Computed values

r²SCAN run on O vacancy near the interface of SiO2-on-Si(001) (structure model 3), 0.1 Å into the amorphous SiO2 from interface 1, total charge +1, reaction: Si-H-Si → Si-Si + H on a nearby anion (remark: one path at one site in one model; not checked against measurements) finished: total-energy change from initial to final state = 0.80 eV
r²SCAN run on vacant O site near the boundary between HfO2/SiO2 and a Si0.75Ge0.25(001) layer constrained to the in-plane Si lattice constant, 0.3 Å into the Si0.75Ge0.25 from interface 1, the upper (001) face of Si0.75Ge0.25 against SiO2, total charge 0, reaction: Si-Si + H2S → Si-SH + H-Si (remark: one path at one site in one model; an end point may not be fully relaxed; the path dips below its end; not checked against measurements) finished: total-energy change from initial to final state = 1.44 eV